Computed values

According to transition-state theory on HSE06-D3(BJ)//r2SCAN+rVV10, the reaction O-SiH2(OH)* + H2O → O-SiH(OH)2* + H2 (co-reactant's ligand exchange; following O-H* + SiH2(NEt2)2 → O-SiH2(NEt2)* + HNEt2 and then O-SiH2(NEt2)* + H2O → O-SiH2(OH)* + HNEt2; the grafted Si is bonded to one O of the surface) on SiO$_2$(101) (α-cristobalite, 4.9 single silanols/nm²) (1.63 nm² supercell) (remark: r2SCAN+rVV10 missed its lab check on barriers; a higher saddle may lie on the way) has a log10 of the barrier-crossing rate in s⁻¹ per vacant site from the gas phase at 100 °C and 1 Torr of -9.3, a log10 of the barrier-crossing rate in s⁻¹ per vacant site from the gas phase at 200 °C and 1 Torr of -7.3, a log10 of the barrier-crossing rate in s⁻¹ per vacant site from the gas phase at 300 °C and 1 Torr of -6.0, a log10 of the barrier-crossing rate in s⁻¹ per vacant site from the gas phase at 400 °C and 1 Torr of -5.1, a log10 k for the surface reaction of the adsorbed reactant (k in s⁻¹, 100 °C) of -7.8 and a log10 k for the surface reaction of the adsorbed reactant (k in s⁻¹, 200 °C) of -3.8.